Simulation summary

Compound & System & Theory & Remark & Ionization potential E_vac − E_VBM at the positively polarized surface [eV] & Ionisation potential at the negatively polarised face [eV] & Electron affinity χ of the positively poled surface [eV] & Electron affinity χ of the negatively poled surface [eV] & Computed VBM–CBM gap (counting any surface states) [eV] \\
\hline
Pbcn Hf0.5Zr0.5O2 (111) slab in vacuum (5 cation layers) & bare slab biaxially strained by -1.5%, Hf and Zr on alternating cation planes, indices based on a 4.9 × 5.7 × 5.2 Å unit cell & one-shot HSE06 on r2SCAN+rVV10 orbitals and geometries & not checked against measurements; it may have no barrier to the lower form; only metastable; the k-mesh can miss a band edge & 7.98 & 7.86 & 2.66 & 2.55 & 5.3 \\